A (112) slab of Co3 Fe8 [C2/m] was studied in r²SCAN, where its workfunction equals 4.90 eV.
A (10-10) slab of Sb3 Sn3 Ti10 [P-62m] was studied in r2SCAN+rVV10, where its workfunction equals 4.49 eV.
Within r²SCAN, a (001) slab of Mg1 P1 Pt5 [P4/mmm] is found to have a workfunction of 5.38 eV.
A (001) slab of CeMg2Si2-type BaPd2As2 was studied in r²SCAN, where its workfunction equals 1.97 eV.